DFT results

Calculations on NbPtSe2Te2 (space group P-3m1) with r2SCAN yield a density of states within about 0.2 eV of the Fermi energy of 0.399 states/eV per atom. With MS-PBEl, we obtain for Fe2AlS2 (space group I4/mmm) a density of states within about 0.2 eV of the Fermi energy of 0.345 states/eV per atom. With PBEsol, we obtain for NbTiZn4 (space group F-43m) a density of states within about 0.2 eV of the Fermi energy of 1.108 states/eV per atom. Calculations on Co2Hf2InIr2Zn (space group P-4m2) with WC yield a density of states within about 0.2 eV of the Fermi energy of 0.363 states/eV per atom, an electron spin polarization in an energy window around EF of 72.11 % and a max. atomic spin moment ms of 0.675 Bohr magnetons. Calculations on Ag3Cd (space group P63/mmc) with r2SCAN yield a density of states within about 0.2 eV of the Fermi energy of 0.246 states/eV per atom. With PBEsol, we obtain for V2MoO6 (space group P-31m) (on the lattice of Nb2MoO6) a density of states within about 0.2 eV of the Fermi energy of 0.405 states/eV per atom, an electron spin polarization in an energy window around EF of 87.33 % and a max. atomic spin moment ms of 1.417 Bohr magnetons. With PBEsol, we obtain for carbon dioxide (space group Fm-3m) a density of states within about 0.2 eV of the Fermi energy of 0.635 states/eV per atom, an average electron speed at the Fermi level of 4.129 10⁵ m/s and a total energy with respect to the Cc structure of 3067 meV per atom. With HSE06, we obtain for Mo4Nb2Ti3 (space group P-3m1) a density of states within about 0.2 eV of the Fermi energy of 0.741 states/eV per atom. With HSE06, we obtain for simple cubic barium bismuthate (pressurized to 2 GPa) a density of states within about 0.2 eV of the Fermi energy of 0.120 states/eV per atom. Calculations on Nb4Cu3Rh (space group Pmmm) with r2SCAN yield a density of states within about 0.2 eV of the Fermi energy of 0.750 states/eV per atom. With PBEsol, we obtain for Ag6Sn2Sr (space group P4/mmm) a density of states within about 0.2 eV of the Fermi energy of 0.300 states/eV per atom. With r2SCAN, we obtain for Zr2InN (space group P63/mmc) (+1% uniaxial strain along [0001]) a density of states within about 0.2 eV of the Fermi energy of 0.403 states/eV per atom, a strain-induced change in total energy of 0.956 meV per atom and a uniaxial stress σ (positive in tension) of 1.732 GPa.